Simulation summary

BaBe3O4 in P6322; r2SCAN; ΔEf -2.94 eV atom⁻¹